## K$_{2}$SnHfSe$_{4}$ [P2/m, monoclinic], Ga replacing Sn (Ga$_{Sn}$), 1 in 4
BEEF-vdW results
calculated HOMO-LUMO gap: 0.000 eV

## Heusler YAg$_{2}$In
DFT-PBEsol results
D(E) averaged from about 0.2 eV below to about 0.2 eV above E$_{F}$: 0.344 states/eV per atom
mean Fermi speed: 7.281 10⁵ m/s

## ScCoGa$_{3}$ [Pm$\bar{3}$m, cubic]
hybrid DFT (HSE06) results
D(E) averaged from about 0.4 eV below to about 0.4 eV above E$_{F}$: 0.298 states/eV per atom

## Mg$_{2}$PbSnSe$_{4}$ [Pmm2, orthorhombic], neutral Se vacancy defect (Vac$_{Se}$) (site 3 of 4), 32-atom cell, from the pure elements
DFT (r2SCAN) results
energy of formation: 2.63 eV

## Hg$_{4}$SSe$_{3}$ [Amm2, orthorhombic]
DFT (r2SCAN) results
shear modulus (VRH average): 13.45 GPa
E$_{VRH}$: 37.13 GPa
ν$_{H}$: 0.380
v$_{L}$ (polycrystal): 3.002 km s⁻¹
shear sound speed (polycrystalline): 1.319 km s⁻¹
Debye temperature from elastic constants: 144.7 K

## NaTlO2 [P63/mmc], Hg substituting for Na, 1 in 8
DFT (LDA) results
calculated HOMO-LUMO gap: 0.000 eV

## (10$\bar{1}$1)-oriented Ca$_{4}$Pt$_{2}$Pd surface [R$\bar{3}$m, rhombohedral], 8.3 Å film
hybrid DFT (HSE06) results
remark: doubtful: it includes the strain energy of another functional's geometry
surface formation energy: 0.82 J m⁻²

## (100)-oriented LuBiO$_{3}$ surface [Pnma, orthorhombic], 6.1 Å film
r2SCAN+D3(BJ) results
electron affinity χ: 2.74 eV